First-principles data

DD-r2SCAN run on cubic diamond (C), Be-vacancy complex (Be_C–Va_C), total spin moment of 0 μB in the 0 charge state and 1 μB in the -1 charge state finished: charge-state transition level (0/-) referenced to the VBM = 2.05 eV, charge-state transition level (0/-) under the CBM = 3.54 eV
CCSD(T)//ωB97X-D3(BJ) run on the gas-phase dissociative electron attachment e⁻ + MoCl6 → MoCl5⁻ + Cl (remark: not checked against measurements; a large triples correction) finished: thermochemical threshold E_th(0 K) = -2.92 eV
r2SCAN+rVV10 run on antipolar orthorhombic (Pbca) Hf0.5Zr0.5O2 with Y on 12.5% of the cation sites and compensating vacancies on 3.12% of the O sites, clamped to the polar phase's (111) plane at -2% biaxial strain, in its own lowest orientation, one quasi-random Hf14Zr14Y4O62 cell finished: effective coordination number around Y = 6.8, average bond distance of Y to its bonded neighbors = 2.274 Å, effective coordination number around Hf = 6.6, average bond distance of Hf to its bonded neighbors = 2.116 Å, effective coordination number around Zr = 6.6, average bond distance of Zr to its bonded neighbors = 2.129 Å
r2SCAN-D4/SMD//B3LYP-D4 run on the aqueous reaction H2O2 + SiF2(OH)(GeH3) → H2O + SiF2(OH)(OGeH3), undissociated molecules at 1 mol/L in pure water, no explicit solvent (remark: checked against only a few measurements) finished: ΔG of reaction (25 °C) = -465.3 kJ mol⁻¹
a collision-limit estimate on r2SCAN-D4//PBE0-D3(BJ) run on gas-phase reaction InMe2(NiPr2) → InMe2 + NiPr2 (remark: not checked against measurements) finished: log10 of an upper bound on the high-pressure rate constant in s⁻¹ at 300 °C = -0.7, log10 of an upper bound on the high-pressure rate constant in s⁻¹ at 400 °C = 2.5
DFT (PBEsol) run on Si(100)-(2×1)-H phase with all dimers doubly occupied as H–Si–Si–H, band of the C-C stretch of CH3 bonded to C (mixed with the N-C stretch of CH3 bonded to N; N-C stretch of CH2 bonded to C and N; the 2nd highest in wavenumber of 3 such; one mode per cell) at the reacting site after the step Si-H* + Hf(NEtMe)4 → Si-Hf(NEtMe)3* + HNEtMe, in-plane cell area of 1.2 nm² (remark: not checked against measurements; the product may have lower forms; rough, from few k-points) finished: I_IR per cell (in-plane, x + y) = 62 km/mol
RPBE-D3//r2SCAN+rVV10 run on C2H6 adsorbed on a free monolayer of WS2, coverage 0.72 per nm², intact (remark: not checked against measurements) finished: adsorption energy (negative if bound) = -0.25 eV
r2SCAN+rVV10 run on hydroxylated α-cristobalite SiO₂(101) (single silanols, 4.9 OH/nm²), reaction O-H* + BH3 → O-BH2* + H2 (first ligand exchange), in-plane supercell area of 1.63 nm² finished: energy of the slab's highest occupied state with respect to vacuum prior to reaction = -8.31 eV, energy of the slab's lowest unoccupied state relative to the vacuum level before reaction = -1.60 eV, outward dipole change Δμ per cell (TS − initial surface) = -0.27 e Å
DFT (r2SCAN) run on corundum (Al₂O₃), substitutional Y impurity at the Al site paired with a vacant O site (Y_Al–Va_O), total spin moment of 1 μB in the -1 charge state and 0 μB in the -2 charge state (remark: the spin is unsure; this method missed its lab check) finished: charge-state transition level (-/2-) referenced to the VBM = 7.13 eV, charge-state transition level (-/2-) under the CBM = 0.02 eV
rev-vdW-DF2 run on single Ga-for-Si substitution 4.5 Å deep in the Mo/Si-terminated (110) slab of tetragonal MoSi₂ (remark: this method missed its lab check on pure metals) finished: ΔE_sub (Ga from GaH₃(g) − 3/2 H₂(g), Si to Si(s)) = -0.87 eV
harmonic transition-state theory on r2SCAN+rVV10//rev-vdW-DF2 run on dissociation of adsorbed Ru(cyclo[CCHCHCHCH]) into Ru* and cyclo[CCHCHCHCH]* on Ru(101̄5) (remark: the same calculation in rev-vdW-DF2 missed its lab check on barriers; an adsorbate's ring lies on the surface, and has nearly left its metal) finished: lg(k_fwd/s⁻¹) at 200 °C = 2.7, lg(k_fwd/s⁻¹) at 300 °C = 4.5, lg(k_fwd/s⁻¹) at 400 °C = 5.7
PBEsol + harmonic transition-state theory on rescaled r2SCAN geometries and vibrations run on cubic OsAl (Pm3̄m), Brᵢ diffusion (remark: not checked against measurements; the small cell strains the interstitial, raising its energy; the small cell strains the saddle, raising its energy; most of the impurity would be trapped at vacancies, so a measured diffusivity would be lower) finished: log₁₀ D (D in m²/s) at 100 °C = -20.4, log₁₀ D (D in m²/s) at 400 °C = -14.2, log₁₀ D (D in m²/s) at 800 °C = -11.3, Arrhenius activation energy E_a of diffusion at 400 °C = 1.03 eV, common logarithm of the diffusion frequency factor D₀ in m²/s at 400 °C = -6.4
HISS run on monoclinic HfO₂, substitutional Ba impurity at the Hf site paired with a vacant O site (Ba_Hf–Va_O), on O bonded to 3 Hf at 2.08 Å on average, magnetization 0 μB per cell at charge +2 and 1 μB per cell at charge +1 (remark: one charge is never the lowest (negative U); one vibration describes it poorly; from an extrapolated curve; such values missed their lab check) finished: Huang–Rhys factor in charge state +2, starting from the geometry of charge state +1 = 53
DFT (PBEsol) run on cubic CoAl (Pm3̄m), randomly placed Co atoms on Al sites, 6% of Al sites or 2.8 defects per 100 total sites, initial magnetic moments parallel finished: RMS atomic displacement from lattice sites = 0.02 Å, max. principal strain vs. ideal crystal of equal volume, any cell, ±2 % points = 0.1 %
G0W0@ωB97X-D3(BJ)//ωB97X-D3(BJ) run on gaseous SrF2, name: strontium difluoride finished: ionisation energy of occupied level 1, counted from the highest, degenerate levels grouped = 11.8 eV
hybrid DFT (HSE06) run on monoclinic Al₇BN₈ (Cm), interstitial C atom (Cᵢ), ordered alloy finished: minimum C–N interatomic distance in charge state +1 = 1.25 Å
harmonic transition-state theory on rev-vdW-DF2 run on reaction MoCp(CO)2(NO)* + O* → Mo(cyclo[CCHCHCHCH])(CO)2(NO)* + OH* on Mo(321) (remark: this method missed its lab check on barriers; an adsorbate's ring lies on the surface, and has nearly left its metal) finished: lg(k_rev/s⁻¹) at 300 °C, site-normalised, unit coverages = -2.2
DFT (LDA) run on PbGeSSe monolayer of the SnS structure type whose top side carries Ge and S and whose bottom side carries Pb and Se, in a form that is relaxed from a start with the two planes slid opposite ways, and the metals close together between the chalcogens, on the polar form's lattice (remark: not checked against measurements) finished: energy referenced to the polar state = 205.97 meV per 4-atom cell
HSE06 on r2SCAN geometries run on amorphous InZnO_x (In/Zn = 1/1), In atom (bonded to 5 O at 2.11 to 2.18 Å), undefected host, quenched structure no. 6 (remark: such values missed their lab check, which had only other elements; a learned potential made the glass) finished: C_Q (e²qQ/h) of ¹¹⁵In = 140 MHz
r2SCAN+rVV10//rev-vdW-DF2 run on solid Cr(C5H4Me)2, molecular solid, space group: P21/c, formula units per primitive cell: 4 (remark: the same calculation in rev-vdW-DF2 missed its lab check on differences between like compounds; melting and decomposition are ignored) finished: log10 of the 25 °C saturation vapor pressure in Pa = -0.8, log10 of the 75 °C saturation vapor pressure in Pa = 1.6, log10 of the 125 °C saturation vapor pressure in Pa = 3.3, equilibrium sublimation temperature at p = 1 Torr = 362 K
harmonic transition-state theory on r2SCAN+rVV10//rev-vdW-DF2 run on the reaction ScBr3* → ScBr2* + Br* on Sc/Si-terminated ScSi(010) (axes c < a < b) (remark: the same calculation in rev-vdW-DF2 missed its lab check on barriers) finished: lg(k_fwd/s⁻¹) at 200 °C = 6.0, lg(k_fwd/s⁻¹) at 300 °C = 7.2, lg(k_fwd/s⁻¹) at 400 °C = 8.0, lg(k_rev/s⁻¹) at 300 °C, site-normalised, unit coverages = 10.3, log10 of the reaction probability per gas-surface collision at 300 °C = 0.0
DFT (r2SCAN) run on rock salt MgO, substitutional Zr impurity at the Mg site (Zr_Mg), charge state +1, 1 unpaired electron finished: separation between the zirconium atom and each of its 2 nearest oxygen atoms = 2.11 Å, force constant k of the Zr–O stretch (2 nearest O atoms) = 7.2 eV/Å², distance from Zr to each of its 3rd to 6th closest O neighbors = 2.19 Å, k_stretch(Zr–O) for the 3rd–6th nearest O = 7.1 eV/Å²
r2SCAN+rVV10 run on SiMe4 adsorbed on bare Cu(100), coverage 0.99 per nm², intact finished: surface deformation energy = 0.00 eV, E_def(adsorbate) = 0.01 eV, E_int between the deformed adsorbate and surface = -0.51 eV, dispersion component of the adsorption energy from the nonlocal correlation functional = -0.34 eV
rev-vdW-DF2 run on CHNHC/CoSi₂(110) with mixed Co/Si termination finished: adsorbate net charge from Bader charge analysis = -1.85 e, work function change upon adsorption at one adsorbate per 1.21 nm² = -0.35 eV, highest harmonic wavenumber of the adsorbate = 3226 cm-1
RPBE//rev-vdW-DF2 run on the reaction PF3* → PF2* + F* on Al-terminated NiAl(100) (remark: further bonds break past the saddle) finished: forward barrier E_a,fwd, referenced to the adsorbed reactant = 0.04 eV, transition-state energy referenced to the vapour-phase reactant = -1.58 eV
DFT (r2SCAN) run on hexagonal Pd₂Si (P6̄2m), Fe₂P prototype, fully relaxed shear in the (011̄0)[0001] slip system (remark: past the first instability in r2SCAN) finished: relative change in shear-plane spacing at 10.5% shear strain = 1.9 %, relative change in shear-plane spacing at 14% shear strain = 3.4 %, relative change in shear-plane spacing at 15.8% shear strain = 4.7 %, relative change in shear-plane spacing at 16.7% shear strain = 5.5 %, relative change in shear-plane spacing at 17.5% shear strain = 6.5 %, relative change in shear-plane spacing at 17.9% shear strain = 6.4 %
r2SCAN with HSE06 band edges run on MgAl₂O₄ spinel, substitutional P impurity at the Mg site (P_Mg), μ_i = μ_i(pure element) for every species (remark: an unsure finite-size correction; not checked against measurements) finished: defect formation energy E^f for a mid-gap Fermi level = 4.56 eV, favored charge state for the Fermi level at the gap center = 3 e
DFT (PBEsol) run on InP (F4̄3m), ordered alloy with Ga on 1 of 8 In sites, charge-neutral In₇GaP₈ cell with F4̄3m symmetry, under [111] uniaxial tensile stress, remaining stresses zero (remark: not checked against measurements; earlier instabilities weren't tested) finished: ideal tensile strength σ_ideal at the first Cauchy stress maximum = 12.0 GPa, engineering tensile strain at peak stress = 15 %, Δσ_ideal/σ_ideal(pure host) = -4.0 %
DFT (PBEsol) run on orthorhombic TiSi (Pnma), antisite disorder, Bragg–Williams order parameter 0.50, with 1 for perfect order and 0 for complete disorder, initialized ferromagnetically (remark: the lattice partly rebuilt itself on relaxing; a cell changed shape, which a film might not allow; relaxed without spin) finished: electronic density of states at the Fermi energy, N(E_F) = 0.70 states/(eV atom), ΔE per atom with respect to the ideal crystal = 0.366 eV/atom
RPBE//rev-vdW-DF2 run on reaction Ir(MeCp)(cod)* → Ir(cyclo[C(CH2)CHCHCHCH])(cod)* + H* on Ir(211) precovered with 7.7 NH per nm², 1.82 nm² cell, cod: 1,5-cyclooctadiene (remark: the reactant is unbound in this method, so this means little) finished: forward barrier E_a,fwd, referenced to the adsorbed reactant = 1.46 eV
rev-vdW-DF2 run on reaction SiHCl3* → SiHCl2* + Cl* on Si-terminated MnP-type RhSi(011) (axes b < a < c) precovered with 3.8 PF3 per nm², in-plane cell area 1.58 nm² (remark: this method missed its lab check on clean surfaces' barriers; the clean surface's value is doubtful; it binds differently on the clean surface) finished: TS energy shift, covered minus clean surface, gas-referenced = 1.30 eV
RPBE//r2SCAN+rVV10 run on LaCl₃(101̄0), reaction La* + 3 Cl* + HBr(g) → La vacancy + LaCl2Br(g) + HCl(g) at a top La atom (originally bonded to 8 Cl), surface area of 1.96 nm² per cell (remark: r2SCAN+rVV10 missed its lab check on which materials etch) finished: net reaction energy per atom removed = 2.16 eV